{"compound": "monoclinic (P21/c) HfO2 with Gd on 12.5% and Ti on 6.25% of cation sites and compensating vacancies on 3.12% of O sites", "system": "σ = 0, single SQS configuration, Hf26Gd4Ti2O62", "method": "HSE06", "remark": "not checked against measurements", "pseudocubic short-axis length [Å]": 5.186, "intermediate pseudocubic lattice constant [Å]": 5.201, "pseudocubic long-axis length [Å]": 5.327}
{"compound": "fluorinated α-phase Al2O3(0001) with 15.3 F per square nanometre", "system": "reaction Al* + 3 F* + 2 H2(g) → Al vacancy + AlH2F(g) + 2 HF(g) at a top Al atom (originally bonded to 3 O and 3 F), surface area of 1.37 nm² per cell", "method": "RPBE//r2SCAN+rVV10", "remark": "r2SCAN+rVV10 missed its lab check on which materials etch", "ΔE_rxn per atom removed (overall reaction) [eV]": 5.54}
{"compound": "InGaZnO4 in the amorphous phase", "system": "O atom (bonded to 2 In, 1 Ga and 1 Zn; 3.65 Å from the defect) at interstitial H (charge -1; as a hydroxyl; nearest metals Zn at 2.4 Å, Ga at 2.7 Å, In at 2.8 Å, In at 2.9 Å and Zn at 3.3 Å)", "method": "HSE06 on r2SCAN geometries", "remark": "such values missed their lab check; a learned potential made the glass; metals trap two of the electrons, and in HSE06 such forms are almost never as stable as charge +1; includes a lasting rearrangement of the glass", "oxygen-17 quadrupolar coupling C_Q [MHz]": -2.13}
{"compound": "3R-MoS2", "space_group": "R3m", "system": "Ge on Mo's site", "method": "HSE06", "highest stable charge state [e]": 0.00, "lowest stable charge state [e]": -2}
{"compound": "[V(OH)3(H2O)3](aq)", "system": "six-coordinate octahedral, total spin 1", "method": "ωB97M-V/SMD//B3LYP-D4 with no outer waters", "E_HOMO [eV]": -8.652, "ε_LUMO (orbital may be diffuse) [eV]": 0.578, "ΔG_solv (implicit solvent) [kJ/mol]": -208.8, "molecular electric dipole moment [D]": 10.27}
{"compound": "W(110), with half a layer of O in threefold hollows (2×1)", "system": "reaction aniline → NHPh* + H* (by N-H scission, with the H going to the surface's O), 1.13 nm² cell, gas at 10 Pa", "method": "transition-state theory on rev-vdW-DF2//r2SCAN+rVV10", "remark": "this method missed its lab check on sticking probabilities; the product can fall back, so it assumes a further step that takes 1 s; with estimated vibrations", "log10 of the net rate per site in s⁻¹ at 150 °C, ignoring competing reactions": -7.5, "log10 of the net rate per site in s⁻¹ at 250 °C, ignoring competing reactions": -8.8, "log10 of the net rate per site in s⁻¹ at 350 °C, ignoring competing reactions": -9.7, "log10 of the net rate per site in s⁻¹ at 450 °C, ignoring competing reactions": -10.3}
{"compound": "O_i defect in amorphous Ga-Zn oxide, cation ratio Ga:Zn = 1:5", "system": "site relaxing to a peroxide at q = 0, first O: d(O–Zn) = 1.93, 1.95 Å, second O: d(O–Zn) = 1.95 Å, d(O–Ga) = 1.98 Å", "method": "HSE06", "remark": "a learned potential made the glass; not checked against measurements, and a related check on crystals missed; one site in one model", "E(0/2−) - E_VBM [eV]": 1.49}
{"compound": "isolated system of one neutral oxygen atom and one neutral thallium atom", "system": "lowest-lying state found, measured from the free-atom dissociation limit", "method": "scalar-relativistic r2SCAN", "remark": "not checked against measurements; lacks spin-orbit coupling, which matters here", "interatomic potential at 1.4 Å [eV]": 6.626, "interatomic potential at 1.5 Å [eV]": 2.102, "interatomic potential at 1.6 Å [eV]": -0.573, "interatomic potential at 1.8 Å [eV]": -2.876}
{"compound": "Ir(111) surface with a 1/4 ML (2×2) oxygen overlayer in fcc hollow sites", "system": "C atom (bonded to H, 2 C and Ru; one of 9 alike) of intact adsorbed RuCp2, θ = 0.98 nm⁻²", "method": "r2SCAN ΔSCF on r2SCAN+rVV10 geometries", "remark": "not checked against measurements; partly dissociated, with a bond stretched by over 18%", "initial-state part of the C 1s shift (relative to C bonded to H, 2 C and Ru in gaseous RuCp2, after adding the adsorbate-free surface's work function) [eV]": 2.25}
{"compound": "interstitial Cl in the Cu(111) subsurface", "system": "Cl in its lowest-energy position at 2.15–4.3 Å depth, 2.0 atoms nm⁻²", "method": "RPBE on rescaled rev-vdW-DF2 geometries", "remark": "the same calculation in rev-vdW-DF2 missed its lab check on pure metals; a whole plane shifted sideways, so it may depend on the slab's size; metastable, as a structure with a displaced host atom lies lower", "Cl absorption energy relative to gas-phase HCl − ½ H2 (negative = exothermic) [eV]": 3.92, "relative energy vs. surface Cl [eV]": 4.66}
{"compound": "HfO2/SiO2 on Si0.75Ge0.25(001) strained to Si", "system": "O atom (bonded to 2 Si at 1.62 to 1.69 Å with an angle of 140°; 3.4 Å from the defect's centre; 1.0 Å into the amorphous SiO2 from the Si0.75Ge0.25/SiO2 interface at the channel's upper face) at a Si dangling bond (backed by two Si and one Ge) (charge -1; 0.1 Å into the Si0.75Ge0.25 from the Si0.75Ge0.25/SiO2 interface at the channel's upper face) in a stack", "method": "r2SCAN ΔSCF on HSE06 geometries", "remark": "atoms' shifts narrowly missed their lab check; one small model of the interface; the alloy is an ordered stand-in", "O 1s core-level shift relative to the mean binding energy inside the defect-free amorphous SiO2 on the channel's upper face [eV]": -1.21}
{"compound": "gaseous InCl(NMe3)", "system": "name: chloro(trimethylamine)indium", "method": "ωB97X-D3(BJ)", "In–Cl separation [Å]": 2.454, "In–N separation [Å]": 2.560, "angle subtended at In by Cl and N [degrees]": 86}